DFT results

| crystal | system | functional | remark | thermodynamically stable charge state for all Fermi levels in the Al0.25Ga0.75N gap [e] |
|---|---|---|---|---|
| Se replacing a dangling-bond N atom whose back-bonds go to two Ga and one Al, near an interface of Si3N4 on polar Al0.25Ga0.75N | 1.1 Å into the Al0.25Ga0.75N from interface 2, the N face, (000-1), of Al0.25Ga0.75N against Si3N4 | r2SCAN meta-GGA | one site in one model; shallow levels aren't counted | 0.00 |